With r2SCAN, we obtain for CuAu4Ga2 (R-3m) a Ga 4p orbital occupancy per atom of 2.6 and a normalized first moment of the occupied Ga 4p projected density of states about E_F of -4.17 eV.

Calculations on SrRh3Al2 (P6/mmm) with r2SCAN yield a Rh 4d orbital occupancy per atom of 8.6, a normalized first moment of the occupied Rh 4d projected density of states about E_F of -2.17 eV, an Al 3p orbital occupancy per atom of 2.0 and a normalized first moment of the occupied Al 3p projected density of states about E_F of -3.09 eV.

Calculations on Hf2RuPt (Cmcm) with r2SCAN yield a Hf 5d orbital occupancy per atom of 2.9, a normalized first moment of the occupied Hf 5d projected density of states about E_F of -3.04 eV, a Ru 4d orbital occupancy per atom of 7.4, a normalized first moment of the occupied Ru 4d projected density of states about E_F of -2.56 eV, a Pt 5d orbital occupancy per atom of 8.8 and a normalized first moment of the occupied Pt 5d projected density of states about E_F of -4.47 eV.

Calculations on Y3Pd4Sn (Pm) with r2SCAN yield a Sn 5p orbital occupancy per atom of 2.9 and a normalized first moment of the occupied Sn 5p projected density of states about E_F of -3.05 eV.

Calculations on Y2Pt3ZnSn4 (P-4m2) with r2SCAN yield an Y 4d orbital occupancy per atom of 2.0, a normalized first moment of the occupied Y 4d projected density of states about E_F of -2.34 eV, a Pt 5d orbital occupancy per atom of 9.1, a normalized first moment of the occupied Pt 5d projected density of states about E_F of -3.69 eV, a Zn 3d orbital occupancy per atom of 10 and a normalized first moment of the occupied Zn 3d projected density of states about E_F of -7.77 eV.

With r2SCAN+U, we obtain for Tl4AcNp3O12 (C2/m) an O 2p orbital occupancy per atom of 4.6 and an oxygen 2p band centre (filled states only, valence band top at zero) of -2.64 eV.

With r2SCAN, we obtain for Fe3Ge (Pmmn) a Fe 3d orbital occupancy per atom of 6.8, a normalized first moment of the occupied Fe 3d projected density of states about E_F of -2.82 eV, a Ge 4s orbital occupancy per atom of 1.5, a normalized first moment of the occupied Ge 4s projected density of states about E_F of -10.04 eV, a Ge 4p orbital occupancy per atom of 3.4 and a normalized first moment of the occupied Ge 4p projected density of states about E_F of -4.60 eV.

With r2SCAN, we obtain for Ba2Sr2In2N (I4_1/amd) a N 2p orbital occupancy per atom of 4.8 and a normalized first moment of the occupied N 2p projected density of states about E_F of -1.76 eV.

Calculations on LaAu11Sn (C2/m) with r2SCAN yield a Sn 5s orbital occupancy per atom of 1.5, a normalized first moment of the occupied Sn 5s projected density of states about E_F of -8.20 eV, a Sn 5p orbital occupancy per atom of 3.0 and a normalized first moment of the occupied Sn 5p projected density of states about E_F of -4.39 eV.

With r2SCAN, we obtain for NiV2S4 (C2/m) a Ni 3d orbital occupancy per atom of 8.5, a normalized first moment of the occupied Ni 3d projected density of states about E_F of -2.67 eV, a V 3d orbital occupancy per atom of 3.7, a normalized first moment of the occupied V 3d projected density of states about E_F of -2.30 eV, a S 3p orbital occupancy per atom of 4.7 and a normalized first moment of the occupied S 3p projected density of states about E_F of -3.88 eV.

Calculations on CrFe5 (C2/m) with r2SCAN yield a Cr 3d orbital occupancy per atom of 5.1, a normalized first moment of the occupied Cr 3d projected density of states about E_F of -3.02 eV, a Fe 3d orbital occupancy per atom of 6.7 and a normalized first moment of the occupied Fe 3d projected density of states about E_F of -2.78 eV.

With r2SCAN+rVV10, we obtain for Rb2CuAmCl6 (C2/m) a Rb 4p orbital occupancy per atom of 6.0, a normalized first moment of the occupied Rb 4p projected density of states about E_F of -11.09 eV, a Cu 3d orbital occupancy per atom of 9.7, a normalized first moment of the occupied Cu 3d projected density of states about E_F of -1.36 eV, an Am 6d orbital occupancy per atom of 1.8 and an Am 5f orbital occupancy per atom of 6.5.

With r2SCAN, we obtain for CeNiSn3 (Cmmm) a Ce 5d orbital occupancy per atom of 2.2, a normalized first moment of the occupied Ce 5d projected density of states about E_F of -2.28 eV, a Ce 4f orbital occupancy per atom of 1.2, a normalized first moment of the occupied Ce 4f projected density of states about E_F of -0.44 eV, a Ni 3d orbital occupancy per atom of 9.0 and a normalized first moment of the occupied Ni 3d projected density of states about E_F of -2.00 eV.

With r2SCAN, we obtain for Hf2Zr3TaN6 (C2/m) a N 2p orbital occupancy per atom of 4.1 and a normalized first moment of the occupied N 2p projected density of states about E_F of -5.81 eV.

With r2SCAN, we obtain for LaNi3Pt2 (Cmmm) a Pt 5d orbital occupancy per atom of 9.0 and a normalized first moment of the occupied Pt 5d projected density of states about E_F of -3.59 eV.

Calculations on Zr(HPO3)2 (P-3) with r2SCAN+rVV10 yield a Zr 4d orbital occupancy per atom of 1.7, a zirconium 4d band centre (filled states only, valence band top at zero) of -3.83 eV, a H 1s orbital occupancy per atom of 1.0, a hydrogen 1s band centre (filled states only, valence band top at zero) of -3.64 eV, a P 3p orbital occupancy per atom of 1.4 and a phosphorus 3p band centre (filled states only, valence band top at zero) of -5.13 eV.

Calculations on NaAuUSe3 (Cmcm) with r2SCAN+rVV10 yield an Au 5d orbital occupancy per atom of 9.5, a gold 5d band centre (filled states only, valence band top at zero) of -4.41 eV, a U 6d orbital occupancy per atom of 2.5, a U 5f orbital occupancy per atom of 2.9, a uranium 5f band centre (filled states only, valence band top at zero) of -0.72 eV and a Se 4p orbital occupancy per atom of 4.5.

Calculations on AgCr2Te4 (Fd-3m) with r2SCAN+rVV10 yield a Te 5p orbital occupancy per atom of 4.5 and a normalized first moment of the occupied Te 5p projected density of states about E_F of -2.66 eV.

With r2SCAN, we obtain for NbCoRhZn (F-43m) a Nb 4d orbital occupancy per atom of 4.4, a normalized first moment of the occupied Nb 4d projected density of states about E_F of -3.05 eV, a Co 3d orbital occupancy per atom of 7.8, a normalized first moment of the occupied Co 3d projected density of states about E_F of -2.38 eV, a Rh 4d orbital occupancy per atom of 8.4 and a normalized first moment of the occupied Rh 4d projected density of states about E_F of -3.28 eV.

With r2SCAN+rVV10, we obtain for Ni5SnTe2 (I4/mmm) a Te 5s orbital occupancy per atom of 1.8, a normalized first moment of the occupied Te 5s projected density of states about E_F of -12.00 eV, a Te 5p orbital occupancy per atom of 4.3 and a normalized first moment of the occupied Te 5p projected density of states about E_F of -3.82 eV.

Calculations on α-KrF2 with r2SCAN+rVV10 yield a Kr 4p orbital occupancy per atom of 4.8, a krypton 4p band centre (filled states only, valence band top at zero) of -3.33 eV, a F 2p orbital occupancy per atom of 5.4 and a fluorine 2p band centre (filled states only, valence band top at zero) of -1.58 eV.

With r2SCAN+U, we obtain for Ac2FeSnO6 (P2_1/c) a Sn 5s orbital occupancy per atom of 0.6, a tin 5s band centre (filled states only, valence band top at zero) of -7.96 eV, a Sn 5p orbital occupancy per atom of 0.8, a tin 5p band centre (filled states only, valence band top at zero) of -5.36 eV, an O 2p orbital occupancy per atom of 4.9 and an oxygen 2p band centre (filled states only, valence band top at zero) of -3.59 eV.

With r2SCAN, we obtain for Cd2SnO4 (Pbam) an O 2p orbital occupancy per atom of 5.2 and an oxygen 2p band centre (filled states only, valence band top at zero) of -2.15 eV.

With r2SCAN, we obtain for apatite-type Ba5Os3O15Cl a Ba 5p orbital occupancy per atom of 5.9, a barium 5p band centre (filled states only, valence band top at zero) of -11.82 eV, an Os 5d orbital occupancy per atom of 4.8, an osmium 5d band centre (filled states only, valence band top at zero) of -6.70 eV, a Cl 3p orbital occupancy per atom of 5.8 and a chlorine 3p band centre (filled states only, valence band top at zero) of -2.85 eV.